DFT results

SrCa2Au6 (space group Immm) by r2SCAN => formation enthalpy -0.70 eV atom⁻¹